First-principles data

Within WC, a (0001) slab of 2H-elemental silver (9.5 Å film) (remark: doubtful: the k-mesh, or the interpolation on it, may be too coarse) is found to have a work function of 4.5 eV. When Ag (fcc, Fm-3m) is measured, the work function is 4.26 eV.
Within GGA-PBE, substitutional Mn in hcp iridium (4.17% Mn) is found to have a unit-cell parameter a of 2.745 angstrom, a unit-cell edge length c of 4.442 angstrom, an average distance from the impurity site to the 12 nearest atoms of 2.717 angstrom and a per-atom volume change ΔV/V_0 of -0.626 %.
Within PBE+D3(BJ), an ultrathin sheet of stibnite antimony(III) sulfide (1 layer) is found to have a cleavage energy E_cl of 0.6 J/m².
Within r²SCAN, the (11-20) surface of CaCuP [P63/mmc] (6.0 Å film) is found to have a valence band maximum below the vacuum level of 4.2 eV.